DFT results

When FePt2Zn [P4/mmm, No. 123] is calculated with HSE06 hybrid DFT, the total magnetic moment per atom is 0.95 μ_B/atom.